DFT results

Compound; Case; Theory; Remark; Result
bare NiSi(010) surface, indexed in Pnma with b as the shortest axis; "reaction BuSH → C4H9S* + H* (by C-H scission; BuSH = butanethiol), 1.13 nm² cell, gas at 10 Pa"; transition-state theory on optB88-vdW//r2SCAN+rVV10; "r2SCAN+rVV10 missed its lab check on sticking probabilities; the slab has a lower form; with estimated vibrations"; lg(k/s⁻¹) for the reaction starting from the adsorbed state, 250 °C 2.6
amorphous SiO2 with 4.1 OH per nm²; "reaction O-[C3H9Si]* + ZnEt2 → O-ZnEt* + [C3H9Si]Et (ZnEt2 = diethylzinc) at a full inhibitor layer of (dimethylamino)trimethylsilane (bound by SiMe3(NMe2) + H* → SiC3H9* + C2H7N; 2.8 per nm²), 1.45 nm² cell, gas at 10 Pa"; transition-state theory on rev-vdW-DF2//r2SCAN+rVV10; "not checked against measurements; one patch of a glass that a learned potential made; the slab has a lower form; with estimated vibrations"; lg(k/s⁻¹) for the reaction starting from the adsorbed state, 250 °C -8.8
amorphous Al2O3 film surface with an areal OH density of 7.2/nm²; reaction AlMe3 → AlMe2* + Me* (AlMe3 = trimethylaluminium), 1.11 nm² cell, gas at 10 Pa; transition-state theory on HSE06-D3(BJ)//r2SCAN+rVV10; "r2SCAN+rVV10 missed its lab check on sticking probabilities; includes a surface proton's move; one patch of a glass that a learned potential made; other bonds change too; the slab has a lower form; with estimated vibrations"; lg(k/s⁻¹) for the reaction starting from the adsorbed state, 250 °C 6.2
non-crystalline Si3N4 with 4.3 surface NH2 and 4.3 surface NH per square nanometer; "reaction [C4H10N]H* + Hf(NMe2)4 → [C4H10N]Hf(NMe2)3* + HNMe2 (Hf(NMe2)4 = tetrakis(dimethylamido)hafnium) at a full inhibitor layer of butylamine (bound by BuNH2 → C4H11N*; 1.7 per nm²), 1.16 nm² cell, gas at 10 Pa"; transition-state theory on optB88-vdW//r2SCAN+rVV10; "not checked against measurements; an unconfirmed saddle; its edge-sharing tetrahedra may be unusually reactive; one patch of a glass that a learned potential made; other bonds change too; the slab has a lower form; with estimated vibrations"; lg(k/s⁻¹) for the reaction starting from the adsorbed state, 250 °C 5.2
native copper oxide modeled as Cu2O(100) with 5.6 bridging OH nm⁻²; "reaction [C4H9O3P]H* + MoCl5 → [C4H9O3P]MoCl4* + HCl at a full inhibitor layer of butylphosphonic acid (bound by BuPO3H2 + OH* → PC4H10O3* + H2O; 5.6 per nm²), less one molecule per cell,, 1.43 nm² cell, gas at 10 Pa"; transition-state theory on rev-vdW-DF2//r2SCAN+rVV10; "not checked against measurements; from a constrained structure, not a true saddle; its electronic state is in doubt; the adsorbed precursor is ionized, so this holds only at about one per cell; the reference layer relaxed to a lower form; the true top may be higher; with estimated vibrations"; lg(k/s⁻¹) for the reaction starting from the adsorbed state, 400 °C -4.4
bare Mo(110); "reaction [O]* + Mo(CO)6 → [O]Mo(CO)5* + CO at a full inhibitor layer of CF3COOH (bound by CF3COOH → C2OF3* + O* + ½ H2; 3.9 per nm²), 1.54 nm² cell, gas at 10 Pa"; transition-state theory on optB88-vdW//r2SCAN+rVV10; "not checked against measurements; with estimated vibrations"; lg(k/s⁻¹) for the reaction starting from the adsorbed state, 250 °C -10.5
amorphous HfO2 film surface with an areal OH density of 6.7/nm²; "reaction Hf(NEtMe)4 → HfC12H32N4(H)* (in which the surface's O-H bond parts, with what it took from the surface in brackets; Hf(NEtMe)4 = tetrakis(ethylmethylamido)hafnium) at a full inhibitor layer of butylphosphonic acid (bound by BuPO3H2 + OH* → PC4H10O3* + H2O; 3.3 per nm²), less one molecule per cell,, 1.19 nm² cell, gas at 10 Pa"; transition-state theory on ωB97M-V//r2SCAN+rVV10; "not checked against measurements; from a constrained structure, not a true saddle; one patch of a glass that a learned potential made; with estimated vibrations"; "lg(k/s⁻¹) for the reaction starting from the adsorbed state, 250 °C 10.3; decadic logarithm of the reverse reaction rate constant, k in s⁻¹, at 250 °C 6.8; log10 of the gross forward rate per site in s⁻¹ at 250 °C, not corrected for the reverse reaction 4.1"
Ru(0001) (clean surface); "reaction Hf(NEtMe)4 → Hf(NEtMe)3* + NEtMe* (Hf(NEtMe)4 = tetrakis(ethylmethylamido)hafnium) at a full inhibitor layer of butylphosphonic acid (bound by BuPO3H2 → PC4H10O3* + ½ H2; 5.7 per nm²), less one molecule per cell,, 1.57 nm² cell, gas at 10 Pa"; transition-state theory on optB88-vdW//r2SCAN+rVV10; "not checked against measurements; a surface atom is drawn up, over an unknown barrier; from a constrained structure, not a true saddle; the reference layer relaxed to a lower form; with estimated vibrations"; lg(k/s⁻¹) for the reaction starting from the adsorbed state, 250 °C -51.6
clean TiN(100); "reaction [C4H9S]* + MoOCl4 → Cl* + [C4H9S]MoOCl3* at a full inhibitor layer of butanethiol (bound by BuSH → C4H9S* + ½ H2; 5.6 per nm²), less one molecule per cell,, 1.78 nm² cell, gas at 10 Pa"; transition-state theory on rev-vdW-DF2//r2SCAN+rVV10; "not checked against measurements; from a constrained structure, not a true saddle; the adsorbed precursor is ionized, so this holds only at about one per cell; the reference layer relaxed to a lower form; the top may be a constrained point on the way into the layer; with estimated vibrations"; lg(k/s⁻¹) for the reaction starting from the adsorbed state, 400 °C 7.0
H-passivated Si(100)-2×1 with each dimer atom bonded to one H; reaction TiI4 → TiI3* + I* (opening one of the surface's Si-Si bonds), 1.18 nm² cell, gas at 10 Pa; transition-state theory on HSE06-D3(BJ)//r2SCAN+rVV10; "r2SCAN+rVV10 missed its lab check on sticking probabilities; with estimated vibrations"; lg(k/s⁻¹) for the reaction starting from the adsorbed state, 250 °C 0.3
amorphous Ta2O5 with 4.7 OH per nm²; reaction HfCl4 → HfCl3* + Cl*, 1.27 nm² cell, gas at 10 Pa; transition-state theory on rev-vdW-DF2//r2SCAN+rVV10; "this method missed its lab check on sticking probabilities; an unconfirmed saddle; one patch of a glass that a learned potential made; the slab has a lower form; with estimated vibrations"; lg(k/s⁻¹) for the reaction starting from the adsorbed state, 250 °C 7.3
bare Cu(111); "reaction Hf(NMe2)4 → C8H23HfN4* + H* (by C-H scission; Hf(NMe2)4 = tetrakis(dimethylamido)hafnium) at a full inhibitor layer of hexanethiol (bound by HexSH → C6H13S* + ½ H2; 6.1 per nm²), 1.48 nm² cell, gas at 10 Pa"; transition-state theory on rev-vdW-DF2//r2SCAN+rVV10; "not checked against measurements; a surface atom is drawn up, over an unknown barrier; an inhibitor lifts off the surface, over an unknown barrier; from a constrained structure, not a true saddle; includes a rearrangement of the surface; with estimated vibrations"; lg(k/s⁻¹) for the reaction starting from the adsorbed state, 250 °C -25.8
W(110) (clean surface); "reaction [C5H4N]* + Mo(CO)6 → [C5H4N]Mo(CO)5* + CO at a full inhibitor layer of pyridine (bound by pyridine → C5H4N* + ½ H2; 4.7 per nm²), less one molecule per cell,, 1.48 nm² cell, gas at 10 Pa"; transition-state theory on optB88-vdW//r2SCAN+rVV10; "not checked against measurements; from a constrained structure, not a true saddle; other bonds change too; the top may be a constrained point on the way into the layer; with estimated vibrations"; lg(k/s⁻¹) for the reaction starting from the adsorbed state, 250 °C -4.8
amorphous TiO2 film surface with an areal OH density of 4.1/nm²; "reaction HfCl4 → HfCl4* (between the inhibitors) at a full inhibitor layer of trimethoxy(propyl)silane (bound by Si(nPr)(OMe)3 + H* → SiC5H13O2* + CH4O; 2.0 per nm²), 1.46 nm² cell, gas at 10 Pa"; transition-state theory on optB88-vdW//r2SCAN+rVV10; "not checked against measurements; from a constrained structure, not a true saddle; one patch of a glass that a learned potential made; the top may be a constrained point on the way into the layer; with estimated vibrations"; lg(k/s⁻¹) for the reaction starting from the adsorbed state, 250 °C 4.7
Si0.5Ge0.5(100)-(2×1), with one Cl on each dimer atom; reaction SiH4 → SiH3* + H* (opening one of the surface's Si-Ge bonds), 1.22 nm² cell, gas at 10 Pa; transition-state theory on HSE06-D3(BJ)//r2SCAN+rVV10; "r2SCAN+rVV10 missed its lab check on sticking probabilities; one random arrangement of the alloy; with estimated vibrations"; lg(k/s⁻¹) for the reaction starting from the adsorbed state, 250 °C -8.0
Co native oxide surface model: wurtzite CoO(0001), 5.7 OH/nm², all bridging; "reaction [C6H5N]H* + Hf(NMe2)4 → [C6H5N]Hf(NMe2)3* + HNMe2 (Hf(NMe2)4 = tetrakis(dimethylamido)hafnium) at a full inhibitor layer of aniline (bound by aniline + OH* → C6H6N* + H2O; 3.6 per nm²), 1.40 nm² cell, gas at 10 Pa"; transition-state theory on optB88-vdW//r2SCAN+rVV10; "not checked against measurements; this method nearly closes the oxide's gap; with estimated vibrations"; lg(k/s⁻¹) for the reaction starting from the adsorbed state, 250 °C -15.6